Simulation summary

HSE06 predicts that a Ge atom occupying a P lattice site (GeP) in cubic indium phosphide in F-43m (charge 0, spin 1/2, about C1 symmetry, nucleus: In with 3 P at 2.54 to 2.57 Å and 1 Ge at 2.70 Å, 2.7 Å from the atom with the most spin) (remark: sensitive to the k-mesh; the isotropic part lacks core polarization) has a smallest-magnitude principal value of the ¹¹⁵In hyperfine tensor of -25.2 MHz, a ¹¹⁵In A-tensor principal component (middle in magnitude) of -28.3 MHz and an A(¹¹⁵In) principal value (largest in magnitude) of 179 MHz.

HSE06 predicts that a Ga atom occupying an In lattice site complexed with a N atom occupying an O lattice site (GaIn–NO) in bixbyite indium oxide (charge 0, spin 1/2, on the In site with 6 O at a mean 2.19 Å, about C1 symmetry, nucleus: In with 6 O at 2.13 to 2.23 Å, 4.19 Å from the atom with the most spin) (remark: the isotropic part lacks core polarization) has a smallest-magnitude principal value of the ¹¹⁵In hyperfine tensor of -13.0 MHz, a ¹¹⁵In A-tensor principal component (middle in magnitude) of -14.8 MHz and an A(¹¹⁵In) principal value (largest in magnitude) of -15.3 MHz.

HSE06 predicts that an In atom occupying a Ga lattice site complexed with a Mn atom occupying a Ga lattice site (InGa–MnGa) in wurtzite gallium nitride (charge 0, spin 2, about Cs symmetry, nucleus: In with 4 N at 2.10 to 2.14 Å, part of the defect, 3.18 Å from the atom with the most spin) (remark: the isotropic part lacks core polarization) has a smallest-magnitude principal value of the ¹¹⁵In hyperfine tensor of 18.7 MHz, a ¹¹⁵In A-tensor principal component (middle in magnitude) of 18.9 MHz and an A(¹¹⁵In) principal value (largest in magnitude) of 20.6 MHz.